## tetragonal TiAl(101) on orthorhombic Ca3VN3(010)
r2SCAN+rVV10 with HSE06 band edges results
remark: this method failed a lab check: a barrier's change between two metals on one substrate
n-SBH: 0.69 eV
p-SBH: 1.22 eV

## hexagonal PbI2(0001) [4H polytype] covered by cubic PrCd(100)
r2SCAN+rVV10 results
remark: this method failed a lab check: work of separation
W_sep: 1.28 J/m²

## ScAu in contact with AlN(0001)
r²SCAN results
interface energy per unit area: 1.46 J/m²

## trigonal SrZn2P2(10-11)/orthorhombic AlInN2(100) [wurtzite (11-20)] heterostructure
r2SCAN+rVV10 with HSE06 band edges results
valence band lineup (SrZn2P2 measured from AlInN2): 1.38 eV
conduction band lineup (SrZn2P2 measured from AlInN2): 0.31 eV